Simulation summary

1. Y2Sc4Te9 (P-3c1): r2SCAN+rVV10 Y 4d electron count per atom (filled states) 1.8, Sc 3d electron count per atom (filled states) 1.7, normalized first moment of the occupied Sc 3d projected density of states about the VBM -2.40 eV, Te 5s electron count per atom (filled states) 1.7, normalized first moment of the occupied Te 5s projected density of states about the VBM -10.78 eV, Te 5p electron count per atom (filled states) 4.7
2. In2NpCl6 (P42/mnm): r2SCAN+U Cl 3p electron count per atom (filled states) 5.3, normalized first moment of the occupied Cl 3p projected density of states about the VBM -2.88 eV
3. Ca2CuGa4Zn3 (P-4m2, No. 115): r2SCAN Ga 4p electron count per atom (filled states) 3.0, centroid of the occupied Ga 4p PDOS (EF = 0) -2.68 eV
4. AuCrTe4 (P2/m, No. 10): r2SCAN+rVV10 Te 5p electron count per atom (filled states) 4.3, centroid of the occupied Te 5p PDOS (EF = 0) -3.29 eV
5. Rb3CdB5O10 (P21/c): r2SCAN Rb 4p electron count per atom (filled states) 6.0, normalized first moment of the occupied Rb 4p projected density of states about the VBM -8.78 eV, Cd 4d electron count per atom (filled states) 9.9, normalized first moment of the occupied Cd 4d projected density of states about the VBM -6.00 eV, B 2p electron count per atom (filled states) 1.1, normalized first moment of the occupied B 2p projected density of states about the VBM -4.67 eV
6. C7H17Cl2F3N2O4Pt (P-1, No. 2): r2SCAN+rVV10 F 2p electron count per atom (filled states) 5.1, normalized first moment of the occupied F 2p projected density of states about the VBM -6.11 eV
7. AlFeY4 (C2/m, No. 12): r2SCAN Y 4d electron count per atom (filled states) 2.1, centroid of the occupied Y 4d PDOS (EF = 0) -1.38 eV, Fe 3d electron count per atom (filled states) 6.8, centroid of the occupied Fe 3d PDOS (EF = 0) -2.29 eV, Al 3p electron count per atom (filled states) 2.6, centroid of the occupied Al 3p PDOS (EF = 0) -1.59 eV
8. Ta2Se2S (P21/m): r2SCAN Ta 5d electron count per atom (filled states) 4.0, centroid of the occupied Ta 5d PDOS (EF = 0) -3.21 eV, Se 4p electron count per atom (filled states) 4.4, centroid of the occupied Se 4p PDOS (EF = 0) -4.17 eV, S 3p electron count per atom (filled states) 4.4, centroid of the occupied S 3p PDOS (EF = 0) -4.86 eV
9. AcN4SrTc (P21/m, No. 11): r2SCAN N 2p electron count per atom (filled states) 4.0, normalized first moment of the occupied N 2p projected density of states about the VBM -1.80 eV
10. CsH6NiRb (P3m1, No. 156): r2SCAN+rVV10 Cs 5p electron count per atom (filled states) 6.0, normalized first moment of the occupied Cs 5p projected density of states about the VBM -6.96 eV, Rb 4p electron count per atom (filled states) 6.0, normalized first moment of the occupied Rb 4p projected density of states about the VBM -9.63 eV, Ni 3d electron count per atom (filled states) 8.7, normalized first moment of the occupied Ni 3d projected density of states about the VBM -0.76 eV
11. AsO4V (Pnna, No. 52): r2SCAN O 2p electron count per atom (filled states) 4.8, normalized first moment of the occupied O 2p projected density of states about the VBM -3.37 eV
12. O8SeTe3 (P-1, No. 2): r2SCAN+rVV10 Te 5s electron count per atom (filled states) 1.5, normalized first moment of the occupied Te 5s projected density of states about the VBM -8.48 eV, Te 5p electron count per atom (filled states) 1.8, normalized first moment of the occupied Te 5p projected density of states about the VBM -4.96 eV, Se 4p electron count per atom (filled states) 2.1, normalized first moment of the occupied Se 4p projected density of states about the VBM -4.86 eV
13. Cu2ZnSiSe2S2 (Fmm2): r2SCAN Cu 3d electron count per atom (filled states) 9.8, normalized first moment of the occupied Cu 3d projected density of states about the VBM -1.91 eV, Zn 3d electron count per atom (filled states) 10, normalized first moment of the occupied Zn 3d projected density of states about the VBM -7.54 eV, Si 3p electron count per atom (filled states) 2.2, Se 4p electron count per atom (filled states) 4.8
14. K3Pa2PuTe6 (C2/m, No. 12): r2SCAN+rVV10 K 3p electron count per atom (filled states) 6.0, centroid of the occupied K 3p PDOS (EF = 0) -15.20 eV, Pa 6d electron count per atom (filled states) 2.5, Pa 5f electron count per atom (filled states) 1.9, centroid of the occupied Pa 5f PDOS (EF = 0) -0.84 eV, Pu 6d electron count per atom (filled states) 2.0
15. AsCoPd5 (P4/mmm, No. 123): r2SCAN As 4p electron count per atom (filled states) 3.4, centroid of the occupied As 4p PDOS (EF = 0) -4.93 eV
16. C11H19Cl4N3O2Sn (P-1, No. 2): r2SCAN+rVV10 Sn 5p electron count per atom (filled states) 1.1, normalized first moment of the occupied Sn 5p projected density of states about the VBM -3.29 eV, C 2p electron count per atom (filled states) 2.9, normalized first moment of the occupied C 2p projected density of states about the VBM -4.31 eV, O 2p electron count per atom (filled states) 4.7, normalized first moment of the occupied O 2p projected density of states about the VBM -2.65 eV
17. Al10Mn2U (Cmcm, No. 63): r2SCAN Al 3p electron count per atom (filled states) 2.1, centroid of the occupied Al 3p PDOS (EF = 0) -3.95 eV
18. SrAg2BiSb (P4/nmm): r2SCAN+rVV10 Sb 5s electron count per atom (filled states) 1.7, centroid of the occupied Sb 5s PDOS (EF = 0) -9.68 eV, Sb 5p electron count per atom (filled states) 4.4, centroid of the occupied Sb 5p PDOS (EF = 0) -2.70 eV
19. Sr2YMn2GaO7 (Ima2): r2SCAN+U Y 4d electron count per atom (filled states) 1.3, normalized first moment of the occupied Y 4d projected density of states about the VBM -4.19 eV, Mn 3d electron count per atom (filled states) 5.2, normalized first moment of the occupied Mn 3d projected density of states about the VBM -3.20 eV, Ga 4s electron count per atom (filled states) 0.5, normalized first moment of the occupied Ga 4s projected density of states about the VBM -7.87 eV
20. Br2Cs2F4Se (I4/mmm, No. 139): r2SCAN+rVV10 F 2p electron count per atom (filled states) 5.5, normalized first moment of the occupied F 2p projected density of states about the VBM -4.07 eV
21. C9H9N5O (P-1, No. 2): r2SCAN+rVV10 N 2p electron count per atom (filled states) 3.5, normalized first moment of the occupied N 2p projected density of states about the VBM -5.60 eV
22. BiCrI6 (C2, No. 5): r2SCAN+U+rVV10 Bi 6s electron count per atom (filled states) 2.0, normalized first moment of the occupied Bi 6s projected density of states about the VBM -10.19 eV, Bi 6p electron count per atom (filled states) 2.3, Cr 3d electron count per atom (filled states) 4.7, normalized first moment of the occupied Cr 3d projected density of states about the VBM -2.39 eV, I 5p electron count per atom (filled states) 5.2
23. Ga2InZn2 (I4/mmm, No. 139): r2SCAN Ga 4s electron count per atom (filled states) 1.3, centroid of the occupied Ga 4s PDOS (EF = 0) -6.07 eV, Ga 4p electron count per atom (filled states) 2.4, centroid of the occupied Ga 4p PDOS (EF = 0) -3.90 eV
24. AmO5SiV (P-1, No. 2): r2SCAN+U Am 6d electron count per atom (filled states) 1.0, normalized first moment of the occupied Am 6d projected density of states about the VBM -5.22 eV, Am 5f electron count per atom (filled states) 6.3, normalized first moment of the occupied Am 5f projected density of states about the VBM -0.53 eV, V 3d electron count per atom (filled states) 3.1, normalized first moment of the occupied V 3d projected density of states about the VBM -2.77 eV
25. PtCuGa (C2/m): r2SCAN Pt 5d electron count per atom (filled states) 9.1, centroid of the occupied Pt 5d PDOS (EF = 0) -3.74 eV, Cu 3d electron count per atom (filled states) 9.7, centroid of the occupied Cu 3d PDOS (EF = 0) -3.04 eV, Ga 4s electron count per atom (filled states) 1.2, centroid of the occupied Ga 4s PDOS (EF = 0) -7.45 eV
26. BrCdCl2Tl (Cmcm, No. 63): r2SCAN+rVV10 Tl 6s electron count per atom (filled states) 1.9, normalized first moment of the occupied Tl 6s projected density of states about the VBM -2.78 eV, Tl 6p electron count per atom (filled states) 0.8, Cd 4d electron count per atom (filled states) 10, normalized first moment of the occupied Cd 4d projected density of states about the VBM -7.49 eV, Br 4p electron count per atom (filled states) 5.6
27. IrTe4Y5 (I4/mmm, No. 139): r2SCAN+rVV10 Te 5p electron count per atom (filled states) 4.5, centroid of the occupied Te 5p PDOS (EF = 0) -4.11 eV
28. Ba2Bi2Sn3 (C2/m, No. 12): r2SCAN+rVV10 Ba 5p electron count per atom (filled states) 6.0, centroid of the occupied Ba 5p PDOS (EF = 0) -14.19 eV, Sn 5s electron count per atom (filled states) 1.7, centroid of the occupied Sn 5s PDOS (EF = 0) -7.00 eV, Sn 5p electron count per atom (filled states) 2.8, centroid of the occupied Sn 5p PDOS (EF = 0) -2.66 eV
29. Br2INa3 (Immm, No. 71): r2SCAN+rVV10 I 5p electron count per atom (filled states) 5.7, normalized first moment of the occupied I 5p projected density of states about the VBM -0.94 eV, Br 4p electron count per atom (filled states) 5.7, normalized first moment of the occupied Br 4p projected density of states about the VBM -1.54 eV
30. BiO6Sr2Y (Fm-3m, No. 225): r2SCAN Y 4d electron count per atom (filled states) 1.4, normalized first moment of the occupied Y 4d projected density of states about the VBM -2.35 eV, Bi 6s electron count per atom (filled states) 0.9, normalized first moment of the occupied Bi 6s projected density of states about the VBM -8.13 eV, Bi 6p electron count per atom (filled states) 1.1, normalized first moment of the occupied Bi 6p projected density of states about the VBM -3.73 eV
31. GaInSnY (Pmmm, No. 47): r2SCAN Ga 4s electron count per atom (filled states) 1.3, centroid of the occupied Ga 4s PDOS (EF = 0) -5.54 eV, Ga 4p electron count per atom (filled states) 1.9, centroid of the occupied Ga 4p PDOS (EF = 0) -3.06 eV, Sn 5s electron count per atom (filled states) 1.3, centroid of the occupied Sn 5s PDOS (EF = 0) -7.40 eV
32. Al2Fe7La3 (R-3m, No. 166): r2SCAN La 5d electron count per atom (filled states) 2.7, centroid of the occupied La 5d PDOS (EF = 0) -2.09 eV, La 4f electron count per atom (filled states) 0.2, centroid of the occupied La 4f PDOS (EF = 0) -1.42 eV, Fe 3d electron count per atom (filled states) 6.7, centroid of the occupied Fe 3d PDOS (EF = 0) -2.46 eV